According to r²SCAN+U, CrCdO$_{3}$ in P$\bar{1}$, no. 2 has a formation enthalpy of -1.76 eV/atom. According to r2SCAN, ordered CuI$_{0.5}$Cl$_{0.5}$ in I$\bar{4}$2d, no. 122 has a formation enthalpy of -0.35 eV/atom. At the r2SCAN level, ZnPd$_{3}$ in I4/mmm, no. 139 shows a formation enthalpy of -0.34 eV/atom. According to r2SCAN, Al$_{3}$Ru$_{4}$Mn in P4/mmm, no. 123 has a formation enthalpy of -0.61 eV/atom. According to r2SCAN, GaZr$_{3}$N in Cmcm, no. 63 has a formation enthalpy of -1.19 eV/atom. At the r2SCAN level, BiP$_{5}$ in P2$_{1}$/m, no. 11 shows a formation enthalpy of 0.04 eV/atom. At the r²SCAN+rVV10 level, C$_{18}$H$_{16}$BNO$_{4}$ in Cc, no. 9 shows a formation enthalpy of -0.28 eV/atom. According to r2SCAN, CuIr$_{2}$YB in P4/mmm, no. 123 has a formation enthalpy of -0.58 eV/atom. According to r2SCAN, Zr2Cr4Ge3C3 in C2/c has a formation enthalpy of -0.34 eV/atom. According to r2SCAN, BaPt2In2 in P4/nmm has a formation enthalpy of -0.80 eV/atom. According to r²SCAN+rVV10, C$_{4}$H$_{4}$F$_{3}$LiO$_{6}$S in P2$_{1}$/c, no. 14 has a formation enthalpy of -1.18 eV/atom. At the r²SCAN+rVV10 level, ordered K$_{0.375}$Na$_{0.625}$Cl in R$\bar{3}$m, no. 166 shows a formation enthalpy of -2.18 eV/atom. At the r2SCAN level, Cs2BeF4 in Pnma shows a formation enthalpy of -3.31 eV/atom. According to r2SCAN, Zn$_{2}$Ni$_{5}$Fe in I4/mmm, no. 139 has a formation enthalpy of -0.16 eV/atom. According to r²SCAN+rVV10, scandium(III) telluride in P$\bar{1}$, no. 2 has a formation enthalpy of -1.44 eV/atom. According to r²SCAN+rVV10, GaInS$_{3}$ in C2/m, no. 12 has a formation enthalpy of -0.71 eV/atom.